Simulation summary

* tetragonal rutile SnO2, C dopant on an O site, most favourable atomic arrangement for each defect charge: HSE06 (remark: the supercell may bias an open shell's anisotropy; not checked against measurements) biaxial strain coefficient of the formation energy ((001) plane, tensile strain positive) in charge state -1, Fermi energy at the valence-band maximum -122 meV/%, strain sensitivity of the charged-state formation energy at the VBM, q = -1, uniaxial tensile stress along [100], signed per unit tensile strain -25 meV/%
* MgO [Fm-3m], Pb on Mg's site, in its lowest form at each charge: r2SCAN (remark: the supercell may bias an open shell's anisotropy; not checked against measurements) biaxial strain coefficient of the formation energy ((001) plane, tensile strain positive) in charge state +1, Fermi energy at the valence-band maximum -233 meV/%, strain sensitivity of the charged-state formation energy at the VBM, q = +1, uniaxial tensile stress along [110], signed per unit tensile strain -110 meV/%
* beta-Ga2O3, oxygen–gallium divacancy, most favourable atomic arrangement for each defect charge: HSE06 (remark: the supercell may bias an open shell's anisotropy; not checked against measurements) slope of the defect formation energy versus biaxial strain in the (001) plane (tensile positive) for charge state 0 143 meV/%, slope of defect formation energy vs. axial tensile strain, uniaxial stress in the [100] direction, q = 0 28 meV/%
* InGaZnO4 [P2/m, No. 10], Ga vacancy, ordered cations, ground-state configuration in each charge state: HSE06 (remark: not checked against measurements) biaxial strain coefficient of the formation energy ((001) plane, tensile strain positive) in charge state -3, Fermi energy at the valence-band maximum -263 meV/%, strain sensitivity of the charged-state formation energy at the VBM, q = -3, uniaxial tensile stress along [100], signed per unit tensile strain -44 meV/%
* tetragonal GeO2, pair made of a Ge vacancy and a F dopant on an O site, most favourable atomic arrangement for each defect charge: HSEsol (remark: the supercell may bias an open shell's anisotropy; not checked against measurements) biaxial strain coefficient of the formation energy ((001) plane, tensile strain positive) in charge state -2, Fermi energy at the valence-band maximum -206 meV/%, strain derivative of the defect formation energy for uniaxial stress along [100] (tensile strain positive), charge state -2, E_F at the VBM, minimum over defect orientations -67 meV/%, strain coefficient of the formation energy (tension positive) for uniaxial loading along [100] with free lateral relaxation, most positive over orientations, charge -2, Fermi level at E_V -41 meV/%
* HfZrO4 [Pc], Si on Hf's site, an ordered alloy, in its lowest form at each charge: r2SCAN (remark: the supercell may bias an open shell's anisotropy; not checked against measurements) biaxial strain coefficient of the formation energy ((001) plane, tensile strain positive) in charge state +1, Fermi energy at the valence-band maximum -106 meV/%, strain sensitivity of the charged-state formation energy at the VBM, q = +1, uniaxial tensile stress along [100], signed per unit tensile strain -58 meV/%
* monoclinic HfO2, pair made of a native O interstitial and the H interstitial, most favourable atomic arrangement for each defect charge: DD-r2SCAN (remark: the pair may not be bound; the supercell may bias an open shell's anisotropy; not checked against measurements) biaxial strain coefficient of the formation energy ((001) plane, tensile strain positive) in charge state +2, Fermi energy at the valence-band maximum -81 meV/%, strain sensitivity of the charged-state formation energy at the VBM, q = +2, uniaxial tensile stress along [100], signed per unit tensile strain 1 meV/%
* bixbyite Sc2O3, Al dopant on a Sc site, most favourable atomic arrangement for each defect charge: HSE06 (remark: the supercell may bias an open shell's anisotropy; not checked against measurements) minimum dE_f/dε over defect orientations for biaxial tensile strain in the (001) plane, q = -1, E_F at the VBM 66 meV/%, (dE_f/dε_∥)_max over orientations, (001) biaxial strain, tension positive, q = -1, E_F = E_VBM 70 meV/%, strain derivative of the defect formation energy for uniaxial stress along [110] (tensile strain positive), charge state -1, E_F at the VBM, minimum over defect orientations 10 meV/%, strain coefficient of the formation energy (tension positive) for uniaxial loading along [110] with free lateral relaxation, most positive over orientations, charge -1, Fermi level at E_V 43 meV/%
* beta-Si3N4 [P63/m, No. 176], pair made of a Si vacancy and a Ge dopant on a Si site, most favourable atomic arrangement for each defect charge: HSE06 (remark: the supercell may bias an open shell's anisotropy; not checked against measurements) biaxial strain coefficient of the formation energy ((001) plane, tensile strain positive) in charge state -1, Fermi energy at the valence-band maximum -4 meV/%, strain derivative of the defect formation energy for uniaxial stress along [100] (tensile strain positive), charge state -1, E_F at the VBM, minimum over defect orientations -57 meV/%, strain coefficient of the formation energy (tension positive) for uniaxial loading along [100] with free lateral relaxation, most positive over orientations, charge -1, Fermi level at E_V 105 meV/%
* monoclinic ZrO2 [P21/c], Tc on Zr's site, in its lowest form at each charge: r2SCAN (remark: the supercell may bias an open shell's anisotropy; not checked against measurements) biaxial strain coefficient of the formation energy ((001) plane, tensile strain positive) in charge state -1, Fermi energy at the valence-band maximum 19 meV/%, strain sensitivity of the charged-state formation energy at the VBM, q = -1, uniaxial tensile stress along [100], signed per unit tensile strain -54 meV/%
* alpha-Al2O3, Hg dopant on an Al site, most favourable atomic arrangement for each defect charge: HSE06 (remark: the supercell may bias an open shell's anisotropy; not checked against measurements) slope of the defect formation energy versus biaxial strain in the (001) plane (tensile positive) for charge state 0 -359 meV/%, strain sensitivity of the defect formation energy under [100] uniaxial tensile stress, signed minimum over orientations (q = 0) -156 meV/%, strain sensitivity of the defect formation energy under [100] uniaxial tensile stress, signed maximum over orientations (q = 0) -99 meV/%
* quartz (SiO2) [P3221, No. 154], Pd dopant on a Si site, most favourable atomic arrangement for each defect charge: HSEsol (remark: the supercell may bias an open shell's anisotropy; not checked against measurements) biaxial strain coefficient of the formation energy ((001) plane, tensile strain positive) in charge state -1, Fermi energy at the valence-band maximum -79 meV/%, strain derivative of the defect formation energy for uniaxial stress along [100] (tensile strain positive), charge state -1, E_F at the VBM, minimum over defect orientations -43 meV/%, strain coefficient of the formation energy (tension positive) for uniaxial loading along [100] with free lateral relaxation, most positive over orientations, charge -1, Fermi level at E_V -19 meV/%
* A-type La2O3, pair made of a native O interstitial and a Si dopant on a La site, most favourable atomic arrangement for each defect charge: r2SCAN (remark: the supercell may bias an open shell's anisotropy; not checked against measurements) biaxial strain coefficient of the formation energy ((001) plane, tensile strain positive) in charge state +2, Fermi energy at the valence-band maximum 271 meV/%, strain derivative of the defect formation energy for uniaxial stress along [100] (tensile strain positive), charge state +2, E_F at the VBM, minimum over defect orientations 3 meV/%, strain coefficient of the formation energy (tension positive) for uniaxial loading along [100] with free lateral relaxation, most positive over orientations, charge +2, Fermi level at E_V 76 meV/%
* bixbyite In2O3, Co dopant on an In site, most favourable atomic arrangement for each defect charge: r2SCAN (remark: the supercell may bias an open shell's anisotropy; not checked against measurements) (dE_f/dε_∥)_min over orientations, (001) biaxial strain, tension positive, q = 0 78 meV/%, maximum dE_f/dε over defect orientations for biaxial tensile strain in the (001) plane, charge state 0 85 meV/%, strain sensitivity of the defect formation energy under [110] uniaxial tensile stress, signed minimum over orientations (q = 0) 22 meV/%, strain sensitivity of the defect formation energy under [110] uniaxial tensile stress, signed maximum over orientations (q = 0) 36 meV/%
* zircon-type ZrSiO4, La dopant on a Zr site, most favourable atomic arrangement for each defect charge: HSE06 (remark: the supercell may bias an open shell's anisotropy; not checked against measurements) slope of the defect formation energy versus biaxial strain in the (001) plane (tensile positive) for charge state 0 -291 meV/%, strain sensitivity of the defect formation energy under [100] uniaxial tensile stress, signed minimum over orientations (q = 0) -153 meV/%, strain sensitivity of the defect formation energy under [100] uniaxial tensile stress, signed maximum over orientations (q = 0) -125 meV/%
* anatase TiO2 [I41/amd, No. 141], pair made of a N dopant on an O site and an Al dopant on a Ti site, most favourable atomic arrangement for each defect charge: r2SCAN (remark: the supercell may bias an open shell's anisotropy; not checked against measurements) biaxial strain coefficient of the formation energy ((001) plane, tensile strain positive) in charge state +1, Fermi energy at the valence-band maximum 19 meV/%, strain derivative of the defect formation energy for uniaxial stress along [100] (tensile strain positive), charge state +1, E_F at the VBM, minimum over defect orientations -59 meV/%, strain coefficient of the formation energy (tension positive) for uniaxial loading along [100] with free lateral relaxation, most positive over orientations, charge +1, Fermi level at E_V 74 meV/%